| compound | space group | case | functional | cohesive energy [eV per atom] | measured |
|---|---|---|---|---|---|
| vacancy-ordered double perovskite Rb2SnBr6 | Fm-3m | - | DFT (r2SCAN) | 2.81 | - |
| zinc-blende CuBr | - | - | r²SCAN+rVV10 | 3.11 | cohesive energy 133 kcal/mol (four-coordinate structure) |
| FeB-type HfSi | - | - | DFT (r2SCAN) | 6.37 | - |
| rhombohedral YFe$_{3}$ | R$\bar{3}$m | - | DFT (r2SCAN) | 4.52 | - |
| orthorhombic CePt | Cmcm | - | DFT (r2SCAN) | 6.03 | - |
| tetragonal CaC$_{2}$ | I4/mmm | based on the r2SCAN crystal structure | RPA | 5.48 | - |
| alpha-BeCl$_{2}$ | - | - | DFT (r2SCAN) | 3.77 | BeCl2 (phase not stated): cohesive energy 1058.1 kJ/mol (298 K, enthalpy of atomisation at 298.15 K) |
| dolomite CaMg(CO$_{3}$)$_{2}$ | R$\bar{3}$ | based on the r2SCAN crystal structure | diffusion Monte Carlo | 5.84 | - |
| monoclinic SnGeS$_{3}$ | P2$_{1}$/c | - | r²SCAN+rVV10 | 3.80 | - |
| Eu3Sb4S9 | Pnma | - | r²SCAN+rVV10 | 4.03 | - |
| rhombohedral CsIO$_{3}$ | R3m | - | DFT (r2SCAN) | 3.11 | - |
| orthorhombic Ir$_{2}$S$_{3}$ | Pbcn | - | DFT (r2SCAN) | 5.13 | cohesive energy 5.06 eV per atom |
| monoclinic Na$_{2}$ZnGe$_{2}$S$_{6}$ | Cc | - | r²SCAN+rVV10 | 3.62 | - |
| scheelite SrWO$_{4}$ | I4$_{1}$/a | - | r²SCAN+rVV10 | 6.55 | - |
| CsCl-type YIr | - | based on the r2SCAN crystal structure | RPA | 6.60 | - |
| tetragonal CoGa$_{3}$ | P4$_{2}$/mnm | - | DFT (r2SCAN) | 3.49 | - |
| wurtzite CdS | P6$_{3}$mc | structure from r2SCAN with the rVV10 vdW correction | AFQMC | 2.87 | cohesive energy 2.85 eV per atom (Born-Haber cycle) |
| cubic Bi$_{4}$Si$_{3}$O$_{12}$ | I$\bar{4}$3d | - | DFT (r2SCAN) | 5.19 | - |
| orthorhombic Sb$_{2}$Se$_{3}$ | Pnma | structure from r2SCAN with the rVV10 vdW correction | RPA | 2.79 | cohesive energy 2.82 eV per atom (heats of formation) |
| hexagonal Ce$_{2}$O$_{3}$ | - | - | r²SCAN+rVV10 | 7.11 | - |
| Pd2Si | P-62m | - | r²SCAN+rVV10 | 5.26 | - |
| NaSc(SeO3)2 | Pnma, no. 62 | - | DFT (r2SCAN) | 4.57 | - |
| Cs2TlAgBr6 | Fm-3m | - | DFT (r2SCAN) | 2.65 | - |
| Fe2GeO4 | Fd-3m | - | DFT (r2SCAN) | 5.03 | - |